Computed values

## B4NP2As in P3m1, at 7.5 GPa
HSE06 results
computed E_g: 0.63 eV